Simulation summary

At the HSE06 on r2SCAN+rVV10 geometries level, tetragonal (P42/nmc) Hf0.5Zr0.5O2 doped with La on 6.25% of the cation sites, with compensating vacancies on 1.56% and uncompensated vacancies on 3.12% of the O sites (stress-free, one quasi-random Hf15Zr15La2O61 cell) (remark: not checked against measurements; the tetragonal cell is distorted, and is tetragonal only on average) shows a highest occupied energy level vs. that of the polar Pca2_1 polymorph, aligned on the anions of -0.45 eV and a CBO with respect to the polar Pca21 phase, aligned at the anions of 0.50 eV.

According to HSE06 on r2SCAN+rVV10 geometries, Sc,Mo co-doped antipolar orthorhombic Pbca ZrO2 with 6.25% Sc and 3.12% Mo on the cation sites (stress-free, one quasi-random Zr29Sc2MoO64 cell) (remark: not checked against measurements) has a highest occupied energy level vs. that of the polar Pca2_1 polymorph, aligned on the anions of -0.13 eV and a CBO with respect to the polar Pca21 phase, aligned at the anions of -0.10 eV.

At the HSE06 on r2SCAN+rVV10 geometries level, HfO2:Y,V (6.25 and 6.25 cat%, respectively) in the monoclinic P21/c phase (stress-free, one quasi-random Hf28Y2V2O64 cell) (remark: not checked against measurements) shows a highest occupied energy level vs. that of the polar Pca2_1 polymorph, aligned on the anions of 0.04 eV and a CBO with respect to the polar Pca21 phase, aligned at the anions of 0.11 eV.

At the HSE06 on r2SCAN+rVV10 geometries level, antipolar HfO2 (orthorhombic, Pbca, No. 61) with cation-site occupancies of 12.5% Y and 6.25% Ti and a compensating O-site vacancy fraction of 3.12% (stress-free, one quasi-random Hf26Y4Ti2O62 cell) (remark: not checked against measurements; the polar phase is strongly distorted) shows a highest occupied energy level vs. that of the polar Pca2_1 polymorph, aligned on the anions of -0.07 eV and a CBO with respect to the polar Pca21 phase, aligned at the anions of -0.28 eV.

At the HSE06 on r2SCAN+rVV10 geometries level, tetragonal (P42/nmc) HfO2 with Mg on 3.12% of the cation sites and Ta on 6.25% of the cation sites (stress-free, one quasi-random Hf29Ta2MgO64 cell) (remark: not checked against measurements) shows a highest occupied energy level vs. that of the polar Pca2_1 polymorph, aligned on the anions of -0.18 eV and a CBO with respect to the polar Pca21 phase, aligned at the anions of 0.08 eV.

According to HSE06 on r2SCAN+rVV10 geometries, Gd,F-codoped t-ZrO2 (P42/nmc) with 12.5% Gd on the cation sublattice and 6.25% F on the anion sublattice (stress-free, one quasi-random Zr28Gd4O60F4 cell) (remark: not checked against measurements; 4f levels left out) has a highest occupied energy level vs. that of the polar Pca2_1 polymorph, aligned on the anions of -0.09 eV and a CBO with respect to the polar Pca21 phase, aligned at the anions of 0.12 eV.

At the HSE06 on r2SCAN+rVV10 geometries level, m-HfO2 (space group P21/c) with substitutional La at 3.12% of cation sites and H at 1.56% of anion sites (stress-free, one quasi-random Hf31LaO63H cell) (remark: not checked against measurements) shows a highest occupied energy level vs. that of the polar Pca2_1 polymorph, aligned on the anions of 0.05 eV and a CBO with respect to the polar Pca21 phase, aligned at the anions of -0.10 eV.

According to HSE06 on r2SCAN+rVV10 geometries, tetragonal (P42/nmc) HfO2 with Sc on 6.25% of the cation sites and H on 3.12% of the anion sites (stress-free, one quasi-random Hf30Sc2O62H2 cell) (remark: not checked against measurements) has a highest occupied energy level vs. that of the polar Pca2_1 polymorph, aligned on the anions of 0.14 eV and a CBO with respect to the polar Pca21 phase, aligned at the anions of 0.23 eV.

At the HSE06 on r2SCAN+rVV10 geometries level, tetragonal P42/nmc HfO2 with Ba and Mo substituting 6.25% and 6.25% of the cations, respectively (stress-free, one quasi-random Hf28Ba2Mo2O64 cell) (remark: not checked against measurements; the tetragonal cell is distorted, and is tetragonal only on average) shows a highest occupied energy level vs. that of the polar Pca2_1 polymorph, aligned on the anions of -0.14 eV and a CBO with respect to the polar Pca21 phase, aligned at the anions of 0.32 eV.